Simulation summary

With r²SCAN, we obtain for TiMnCoSn [F-43m] a ΔE_f of -0.18 eV atom⁻¹.
Calculations on Sc6GaSn2 [P-62m] with r²SCAN yield a ΔE_f of -0.63 eV atom⁻¹.
With r²SCAN, we obtain for CaMg2Ga4 [C2/c] a ΔE_f of -0.33 eV atom⁻¹.
With r²SCAN, we obtain for Rb3AuF8 [P63mc] a ΔE_f of -2.06 eV atom⁻¹.
With r²SCAN, we obtain for MgCo2B6 [Immm] a ΔE_f of -0.17 eV atom⁻¹.
With r²SCAN, we obtain for BaRhF5 [P2_12_12_1] a ΔE_f of -2.91 eV atom⁻¹.
With r2SCAN+U, we obtain for Gd2MgCoO6 [R-3] a ΔE_f of -2.82 eV atom⁻¹.
Calculations on RbZnAuSe2 [Cmme] with r2SCAN+rVV10 yield a ΔE_f of -0.82 eV atom⁻¹.